DFT results

amorphous Si3N4 with 4.3 NH2 and 4.3 NH per nm², reaction N-H* + MoCl5 → N-MoCl4* + HCl at a full inhibitor layer of 2,2,6,6-tetramethyl-3,5-heptanedione (enol) (bound by Hthd + NH2* → C11H19O2* + NH3; 1.7 per nm²), less one molecule per cell,, 1.16 nm² cell by HSE06-D3(BJ)//r2SCAN+rVV10 (remark: not checked against measurements; an unconfirmed saddle; its edge-sharing tetrahedra may be unusually reactive; its electronic state is in doubt; one patch of a glass that a learned potential made; the adsorbed precursor is ionized, so this holds only at about one per cell; the reference layer relaxed to a lower form; the slab has a lower form) → reaction barrier from the adsorbed state -0.30 eV